Simulation summary

Calculations on the reaction Al(PMe3)* + 3 F* → Al vacancy + AlF3(PMe3)(g) at a top Al atom (originally bonded to 5 F) on α-AlF3(01-12) at its fivefold-coordinated site (1.92 nm² cell) with rev-vdW-DF2//r²SCAN+rVV10 (remark: not checked against measurements) yield an energy change on desorption of the etch product of 5.16 eV.